Simulation summary

r²SCAN gives an extra manganese atom in fluorosilicate glass (SiOF) with F content of 7% (in the +2 charge state, mean over the most stable site of each cell) (remark: this method missed its lab check; the glass is a bond-switching model) a nearest-neighbor distance of Mn of 2.13 Å.
r²SCAN predicts that an added Mn atom in a-SiCN:H (H content 39 at.%) (in the 0 charge state, mean over the most stable site of each cell) (remark: this method missed its lab check; the glass is a bond-switching model) has a nearest-neighbor distance of Mn of 1.87 Å.